First-principles data

H_i in low-density a-InGaZnO₄ (ρ = 5.24 g/cm³), charge -1, H bonded to an O whose neighbours are Zn at 2.01 Å, In at 2.26 Å, In at 2.29 Å, next O at 2.28 Å from the H / DFT-r2SCAN (remark: a learned potential made the glass; this method's wavenumbers just missed their lab check) / harmonic O-H stretch wavenumber 3636 cm-1 / O-H bond length 0.972 Å / Bader charge of H 0.58 e
the gas-phase reaction Al(iPr-amd)(C2H5)2 → Al(CH3CH(CH3)NC(CH2)NCH(CH3)CH3)(C2H5) + C2H6, iPr-amd: N,N'-diisopropylacetamidinate / ωB97M-V//PBE0-D3(BJ) (remark: this method missed its lab check on main-group barriers) / activation enthalpy at 298 K (one step) 253.6 kJ/mol
a-SiO₂ surface, OH coverage 4.1 nm⁻², reaction O-H* + (O)2WCl3* → (O)3WCl2* + HCl (later ligand exchange; following O-H* + WCl5 → O-WCl4* + HCl and then O-H* + O-WCl4* → (O)2WCl3* + HCl; the grafted W is bonded to two O of the surface), surface cell area 1.45 nm² / rev-vdW-DF2//r2SCAN+rVV10 (remark: r2SCAN+rVV10 missed its lab check on barriers; may be largely strain; one patch of a glass that a learned potential made) / activation barrier 1.17 eV / reverse barrier (from the adsorbed products) 0.40 eV
gaseous AlBr3, name: aluminium tribromide / PBE0-D3(BJ)//ωB97X-D3(BJ) (remark: not checked against measurements) / vertical electron affinity 0.39 eV / adiabatic electron affinity 1.63 eV / anion vertical detachment energy 2.75 eV
wurtzite GaN with Sb on 8.33% of the cation sites, stress-free, one quasi-random Ga44Sb4N48 cell, lowest unconstrained path found for polarization reversal in 48 formula units / r2SCAN+rVV10 (remark: the saddle is unconfirmed) / volume per cation site (at the transition state) 23.96 Å³ / c/a ratio (at the transition state) 1.660 / calculated band gap (at the transition state) 0.72 eV
a-In-Zn-O (cation ratio In:Zn = 5:1), O atom (bonded to 4 In; 2.27 Å from the defect) at an O vacancy holding two H (charge +2; as one H on metal and a hydroxyl; the missing O was bonded to 4 In and 1 Zn; nearest metals Zn at 2.0 Å, In at 2.3 Å, In at 2.6 Å, In at 2.7 Å and In at 2.8 Å) / DFT-r2SCAN (remark: such values missed their lab check; a learned potential made the glass) / quadrupole coupling C_Q of ¹⁷O -1.81 MHz / field-gradient asymmetry η 0.71
*CHOH → *COH + *H over Ir(211) / rev-vdW-DF2 (remark: not checked against measurements) / reaction energy (each species adsorbed separately) -0.55 eV
aqueous conversion of [Pb(C4H4O6)(H2O)] (distorted seesaw, singlet, ligand bound by 1 alcohol OH and 2 carboxyl O, protonated at alcohol O and coordinated alcohol O) to [Pb(C4H4O6)(H2O)3] (square pyramidal, singlet, ligand bound by 2 carboxyl O, protonated at alcohol O ×2), balanced by liquid water; ligand, in any protonation state: L-tartrate / PBE0-D3(BJ)/SMD//B3LYP-D4 with no outer waters (remark: not checked against measurements) / standard Gibbs energy change at 25 °C 15.5 kJ/mol
amorphous Al₂O₃ with 7.2×10¹⁴ OH/cm², bis(cyclopentadienyl)dihydridomolybdenum adsorbed on a full inhibitor layer of acetic acid (bound by AcOH + OH* → C2H3O2* + H2O; 5.4 per nm²), 10 Pa gas pressure, 1.11 nm² cell / transition-state theory on r2SCAN+rVV10 (remark: not checked against measurements; one patch of a glass that a learned potential made; the reference layer relaxed to a lower form; the slab has a lower form; with estimated vibrations) / log10 of the equilibrium fractional coverage by the intact molecule, ignoring reactions (250 °C) -7.8
cubic NiSi₂ (Fm3̄m), random substitution of silicon by carbon, 12.1 defects per 100 lattice sites, i.e. 18% of the Si sublattice / DFT-PBEsol (remark: the lattice partly rebuilt itself on relaxing; a cell changed shape, which a film might not allow; not fully relaxed) / density 4.89 g/cm³ / volume change from the perfect crystal with as many sites (uncertain by 0.5 points or more) -5.5 %
gaseous Pt(MeCp)Me, name: methyl(methylcyclopentadienyl)platinum / r2SCAN-D4//ωB97X-D3(BJ) (remark: not checked against measurements; lacks the spin-orbit correction) / anion vertical detachment energy (the anion is rearranged) 2.15 eV
formation of solid TiSi₂ from Ti(C₆H₆)₂(g), 2 SiCl₄(g) and 4 H₂(g) with release of 2 C₆H₆(g) and 8 HCl(g) / RPBE//rev-vdW-DF2 (remark: this method missed its lab check, putting depositions too far uphill) / electronic reaction energy 3.49 eV / reaction free energy with each gas at 1 bar (200 °C) 1.26 eV / reaction free energy with each gas at 1 bar (300 °C) 0.80 eV / reaction free energy with each gas at 1 bar (400 °C) 0.33 eV
nonpolar o-phase (Pbcn) ZrO₂ (010) film with 8 layers of metal ions and vacuum on both sides, indexed with a = 5.0 Å, b = 5.6 Å, c = 5.2 Å, no adsorbates / PBEsol on r2SCAN+rVV10 geometries (remark: not checked against measurements) / energy of the crystal that it was cut from relative to the bulk monoclinic (P21/c) phase 159.5 meV per cation
Sn-substituted rutile TiO₂ (5 Sn_Ti per 8-f.u. cell), one quasi-random cell, stress-free, space group Imm2, the ideal rutile cell's axes a ≤ b, single domain at 0 K and fixed strain / DFT (LDA) (remark: the same calculation in r2SCAN+rVV10 missed its lab check; the cell is polar, so this may be a frozen ferroelectric's response; undoped rutile TiO2 comes out much too soft) / mean static permittivity 37.9 / static permittivity along a 44.6 / static permittivity along b 44.6 / static permittivity along c 24.5
wurtzite Al0.75Sc0.25N with Zr on 6.25% of the cation sites and compensating vacancies on 2.08% of the cation sites, (0001) film at -1% biaxial strain, one quasi-random Al32Sc12Zr3N48 cell / DFT-r2SCAN (remark: the same calculation in r2SCAN+rVV10 missed its lab check) / optical permittivity perpendicular to c 5.01 / optical permittivity along c 5.27
Mg-doped tetragonal (P42/nmc) ZrO₂ with Mg on 3.12% of cation sites and compensating vacancies on 1.56% of O sites, Zr₃₁MgO₆₃ SQS supercell, one configuration, matched to the polar phase's (001) plane at -1% biaxial strain, own lowest-energy orientation / DFT-PBEsol (remark: the same calculation in r2SCAN+rVV10 missed its lab check) / mean static permittivity (at fixed strain) 47.0 / static permittivity normal to the film (at fixed strain, with its fourfold axis in the film's plane) 63.2 / lowest principal static permittivity (at fixed strain) 20.3 / middle principal static permittivity (at fixed strain) 56.0 / highest principal static permittivity (at fixed strain) 64.7
bare Si(100), with buckled dimers (p(2×2)), O atom (bonded to H and C) of intact adsorbed CF3COOH, coverage 0.85 per nm² / PBEsol ΔSCF on r2SCAN+rVV10 geometries (remark: at best metastable, as a reacted form is lower) / core-level O 1s binding energy (from the vacuum level of the adsorbate-free surface, calibrated to one measured line) 538.00 eV
amorphous Ta2O5 with 4.7 OH per nm², reaction HfCp2Cl2 → Hf(C5H5)2Cl* + Cl* (HfCp2Cl2 = dichlorobis(cyclopentadienyl)hafnium), 1.27 nm² cell / optB88-vdW//r2SCAN+rVV10 (remark: r2SCAN+rVV10 missed its lab check on barriers; one patch of a glass that a learned potential made; the slab has a lower form) / activation barrier (from the adsorbed state) 0.47 eV / transition-state energy (relative to the separated reactants) -1.11 eV
amorphous multicomponent oxide with In, Ga and Zn cations in a mole ratio of 2:1:1, O atom (neighbours Ga at 1.87 Å (which has 4 O), Ga at 1.99 Å (4 O), Zn at 2.06 Å (4 O), Zn at 2.12 Å (4 O); 2.55 Å from the defect) at an O vacancy holding one H (charge +1; as H on metal; the missing O was bonded to 2 In, 1 Ga and 1 Zn; nearest metals In at 2.1 Å, Zn at 2.2 Å, In at 2.2 Å, Ga at 2.5 Å and Zn at 3.0 Å) / LAK on r2SCAN geometries (remark: such values missed their lab check; a learned potential made the glass) / quadrupole coupling C_Q of ¹⁷O -2.88 MHz / field-gradient asymmetry η 0.64
a-Si₃N₄ with an areal density of 4.3 per nm² for NH₂ and 4.3 per nm² for NH, reaction N-[C4H8O]* + Ru(EtCp)(dmpd) → N-Ru(EtCp)* + [C4H8O]dmpd* (Ru(EtCp)(dmpd) = (2,4-dimethylpentadienyl)(ethylcyclopentadienyl)ruthenium) at a full inhibitor layer of butanal (bound by butanal → C4H8O*; 0.9 per nm²), 10 Pa gas pressure, 1.16 nm² cell / transition-state theory on optB88-vdW//r2SCAN+rVV10 (remark: not checked against measurements; crowded by its periodic images; from a constrained structure, not a true saddle; its edge-sharing tetrahedra may be unusually reactive; one patch of a glass that a learned potential made; the final products' energy is unknown; the slab has a lower form; with estimated vibrations) / log10 of the net rate per site in s⁻¹, ignoring competing reactions (150 °C) -62.0 / log10 of the net rate per site in s⁻¹, ignoring competing reactions (250 °C) -50.3 / log10 of the net rate per site in s⁻¹, ignoring competing reactions (350 °C) -42.3
bare Mo(110), ordered monolayer of the sulfonic acid C18H38O3S (R-SO3H → RSO3* + ½ H2, R = octadecyl) / BEEF-vdW on rev-vdW-DF2 geometries (remark: not checked against measurements; a small difference, which magnifies errors) / reaction energy per added molecule (on going from 3.58 to 4.09 per nm², negative if favourable) -2.5 eV / reaction energy per added molecule (on going from 4.09 to 4.77 per nm², negative if favourable) -3.6 eV
amorphous SiO₂ with an amorphous HfO₂ overlayer, Si atom (bonded to 3 O at 1.63 to 1.68 Å and 1 Si at 2.58 Å; 1.4 Å from the defect's centre; 2.0 Å into the amorphous SiO2 from the interface) at an O vacancy (charge 0; 3.1 Å into the amorphous SiO2 from the interface) in a stack / PBEsol ΔSCF on HSE06 geometries (remark: atoms' shifts narrowly missed their lab check; one small model of the interface; the frozen core made Si's shifts 12% too large in test molecules) / core-level Si 2p binding-energy shift (relative to the same atom without the defect) -0.69 eV / initial-state part of the Si 2p shift (relative to the same atom without the defect) -0.11 eV / final-state (screening) part of the Si 2p shift (relative to the same atom without the defect) -0.58 eV
a-In-Zn-O (cation ratio In:Zn = 2:1), O atom (bonded to 2 In and 1 Zn; 3.60 Å from the defect) at an O vacancy (charge +2; the missing O was bonded to 3 In and 1 Zn; nearest metals In at 2.1 Å, In at 2.2 Å, Zn at 2.3 Å, In at 2.7 Å and Zn at 3.2 Å) / HSE06 on r2SCAN geometries (remark: such values missed their lab check; a learned potential made the glass; includes a lasting rearrangement of the glass; the sign means little, as η is near 1) / quadrupole coupling C_Q of ¹⁷O -5.15 MHz
the reaction SiI3N(CH3)2* → SiI2N(CH3)2* + I* on Si-terminated tetragonal WSi2(112) / RPBE//rev-vdW-DF2 (remark: the reactant is unbound in this method, so this means little) / activation barrier from the adsorbed reactant 0.26 eV
O vacancy near the interface of amorphous SiO₂ on monolayer MoS₂, 2.5 Å into the amorphous SiO2 from interface 1, total charge 0, reaction: Si-Si + HF → Si-F + H-Si / RPBE + transition-state theory with a kT/h prefactor (remark: one path at one site in one model; not checked against measurements) / log10 of the zero-point-corrected forward rate per second (at 125 °C) 2.1 / log10 of the zero-point-corrected forward rate per second (at 400 °C) 6.8 / log10 of the zero-point-corrected reverse rate per second (at 125 °C) -28.7 / log10 of the zero-point-corrected reverse rate per second (at 400 °C) -11.5
neutral In atom interacting with a neutral Tl atom in vacuum, lowest electronic state found, relative to the separated-atom limit / scalar-relativistic r2SCAN (remark: not checked against measurements; lacks spin-orbit coupling, which matters here) / interaction energy (1.2 Å apart) 144.4 eV / interaction energy (1.3 Å apart) 93.88 eV / interaction energy (1.4 Å apart) 60.82 eV / interaction energy (1.5 Å apart) 39.44 eV / interaction energy (1.6 Å apart) 25.51 eV / interaction energy (1.8 Å apart) 10.32 eV
a-In-Zn-O (cation ratio In:Zn = 1:2), Zn atom (bonded to 4 O at 1.90 to 2.08 Å), melt-quench model no. 2, without defects / r2SCAN with semicore states (remark: such values missed their lab check; a learned potential made the glass) / quadrupole coupling C_Q of ⁶⁷Zn 23.5 MHz
amorphous multicomponent oxide with In, Ga and Zn cations in a mole ratio of 1:1:2, In atom (neighbours O at 2.09, 2.16, 2.18, 2.24 and 2.34 Å; H at 2.20 Å; nearest metal Zn at 2.91 Å; 2.09 Å from the defect) at an O vacancy holding one H (charge 0; as H on metal; the missing O was bonded to 1 In, 1 Ga and 2 Zn; nearest metals Zn at 1.9 Å, Ga at 2.0 Å, In at 2.1 Å, Zn at 2.3 Å and Zn at 3.4 Å) / HSE06 on r2SCAN geometries (remark: a learned potential made the glass; it may ionize in a larger cell; this form is never the stable one in HSE06) / net s spin on the atom (in its PAW sphere) 0.003 electrons / net p spin on the atom (in its PAW sphere) 0.002 electrons / net d spin on the atom (in its PAW sphere) 0.001 electrons
wurtzite AlN with Nd on 25% of the cation sites, stress-free, one quasi-random Al36Nd12N48 cell / DFT-PBEsol / longitudinal sound speed along c at open circuit 7.63 km/s
the reaction MoCl5* → MoCl4* + Cl* on Si-terminated Mo3Si(110) precovered with 5.2 I per nm², 1.35 nm² cell / r2SCAN+rVV10//rev-vdW-DF2 (remark: the same calculation in rev-vdW-DF2 missed its lab check on clean surfaces' barriers; it binds differently on the clean surface) / energy of the transition state less that on the clean surface, both relative to the gas 1.94 eV
BaRu2Ge2 (Fddd), r2SCAN structure, axes a < b < c / DFT-HSE06 / ballistic conductance per area (across the (001) plane) 0.0449 ×10¹⁵ S/m² / ballistic conductance per area (across the (100) plane) 0.0842 ×10¹⁵ S/m² / ballistic conductance per area (across the (010) plane) 0.103 ×10¹⁵ S/m² / ballistic conductance per area (across the (110) plane) 0.0866 ×10¹⁵ S/m² / ballistic conductance per area (across the (101) plane) 0.0782 ×10¹⁵ S/m² / ballistic conductance per area (across the (011) plane) 0.0867 ×10¹⁵ S/m²
the transition state of the gas-phase protolysis RuCp2 + HCOOH → Ru(HCOO)Cp + CpH, singlet path / ωB97X-D3(BJ) / magnitude of the imaginary frequency 348 cm-1 / total Hirshfeld charge on the first reactant's atoms 0.55 e